Simulation summary

Crystal; Space group; Case; Functional; Remark; Result
non-crystalline SiO2 with 4.1 surface OH groups per square nanometer; -; "reaction [C4H9O3P]H* + Hf(NMe2)4 → [C4H9O3P]Hf(NMe2)3* + HNMe2 (Hf(NMe2)4 = tetrakis(dimethylamido)hafnium) at a full inhibitor layer of butylphosphonic acid (bound by BuPO3H2 + OH* → PC4H10O3* + H2O; 3.4 per nm²), surface cell area 1.45 nm²"; ωB97M-V//r2SCAN+rVV10; "not checked against measurements; one patch of a glass that a learned potential made; the slab has a lower form; the top may be a constrained point on the way into the layer"; transition-state energy (relative to the separated reactants) -0.77 eV
clean monoclinic HfO2(-111) surface; -; "C atom (in C3H8N; bonded to 3 H and N) of the adsorbed product of the step Hf(NEtMe)4 → Hf(NEtMe)3* + NEtMe*, adsorbed at a surface density of 0.76 × 10¹⁴ per cm²"; r2SCAN on r2SCAN+rVV10 geometries; the product may have lower forms; "Bader charge of C (ground state) 0.39 e; Bader charge of C (with the core hole, counting its charge) -0.74 e; adsorbate's gain of Bader electrons with the core hole (which overstates the charge transfer) 0.20"
otherwise H-saturated Ge(110); -; reaction Br* + H* → HBr(g) (recombinative desorption) at two bonded surface atoms (Ge-Br and Ge-H), 1.36 nm² supercell; HSE06-D3(BJ)//r2SCAN+rVV10 with a ωB97M-V cluster correction; not checked against measurements; "reaction energy (to the separated products) 2.38 eV; reaction energy (to the adsorbed products, before desorption) 2.00 eV; desorption energy of the gaseous product 0.39 eV"
copper; Fm-3m; atomic oxygen adsorbed on the (100) surface, unreconstructed vicinal (9 -1 1) surface, steps along [011], terrace width 11.4 Å, one O per 7.6 Å of step length, O at a step site, bound to 2 step-edge and 2 terrace Cu atoms; PBEsol; converged only to about 0.04 eV; change in the work function from the clean surface's 0.06 eV
hexagonal gallium nitride; -; Ge at the N position (Ge(N)), charge 0, spin 1/2, about C1 symmetry, nucleus: Ga with 4 N at 1.93 to 1.95 Å, 5.0 Å from the atom with the most spin; PBEsol on HSE06 geometries; -; "quadrupole coupling eQVzz/h of ⁶⁹Ga -6.68 MHz; net spin on the atom (in its Voronoi cell) 0.008 electrons"
diamond cubic silicon; -; substitutional Ni (Ni(Si)), charge -2, spin 1, about C3v symmetry, nucleus: Ni with 4 Si at 2.25 to 2.26 Å, part of the defect and with the most spin; PBEsol on HSE06 geometries; "transition-metal guests' couplings missed their lab check; much of the isotropic part may be the PAW potential's error; the orbital term is left out, and may be large"; isotropic ⁶¹Ni hyperfine coupling a 3.46 MHz
O adsorbed on clean Ru(0001), coverage 15.9 nm⁻²; -; removal of one surface atom as RuO3(g), 0.76 nm² supercell; RPBE//r2SCAN+rVV10; "not checked against measurements; an upper bound"; removal energy (at the easiest site found, with any ligands taken from the surface) 2.89 eV
amorphous mixed oxide of indium, gallium and zinc in the atomic proportions 2:1:2; -; "O atom (of a hydroxyl; neighbours Zn at 2.10 Å (which has 4 O), In at 2.19 Å (6 O), In at 2.19 Å (5 O); H at 0.995 Å; 0.99 Å from the defect) at interstitial H (charge -1; as a hydroxyl; nearest metals In at 2.6 Å, Zn at 2.7 Å, In at 2.7 Å, In at 2.7 Å and In at 2.8 Å)"; HSE06 ΔSCF on r2SCAN geometries; "a learned potential made the glass; it may ionize in a larger cell; metals trap two of the electrons, and in HSE06 such forms are almost never as stable as charge +1; includes a lasting rearrangement of the glass; without the cell's charged background, about 0.2 eV higher per unit of positive charge"; core-level O 1s binding-energy shift (relative to its element's mean in the defect-free film) 1.07 eV
Si(110), with one H on each top Si atom versus amorphous HfO2 with 6.7 OH per nm²; -; "initial uptake of MoO2Cl2 after the inhibitor (dimethylamino)trimethylsilane (100 Pa; a layer with a one-molecule gap in each cell wherever it stays), precursor partial pressure 10 Pa"; transition-state theory on optB88-vdW//r2SCAN+rVV10 (no better than guessing on published processes); "r2SCAN+rVV10 missed its lab check on sticking probabilities; first steps on ideal surfaces, not a film's selectivity; one patch of a glass that a learned potential made; the limits are for a further step that takes 1 s or no time; this approach missed its lab check on selectivity"; "lower limit of log10 of the uptake rate on H-terminated Si(110) over that on HfO2 (250 °C) -10.6; upper limit of log10 of the uptake rate on H-terminated Si(110) over that on HfO2 (250 °C) -9"
isolated neutral Ti–Ru diatomic system; -; lowest-energy spin-unrestricted solution found; scalar-relativistic r2SCAN; -; "net number of unpaired spins (0.25 Å apart) 0.00; net number of unpaired spins (0.3 Å apart) 2; net number of unpaired spins (0.35 Å apart) 2; net number of unpaired spins (0.4 Å apart) 2; net number of unpaired spins (0.6 Å apart) 2; net number of unpaired spins (0.7 Å apart) 0.00"
adsorbate-free TiN(100); -; ordered monolayer of the phosphonic acid C6H7O3P (R-PO(OH)2 → RPO3H* + ½ H2, R = phenyl); rev-vdW-DF2; "not checked against measurements; a small difference, which magnifies errors"; "reaction energy per added molecule (on going from 3.20 to 3.74 per nm², negative if favourable) -4.1 eV; reaction energy per added molecule (on going from 3.74 to 4.48 per nm², negative if favourable) -2.7 eV"
gaseous tBuF; -; name: tert-butyl fluoride; binary-encounter-Bethe (BEB) theory on Hartree-Fock orbitals with an ωB97M-V threshold; not checked against measurements; "total electron-impact ionization cross section at 100 eV 11.1 Å²; total electron-impact ionization cross section at 200 eV 9.13 Å²; total electron-impact ionization cross section at 500 eV 5.51 Å²; total electron-impact ionization cross section at 1000 eV 3.38 Å²"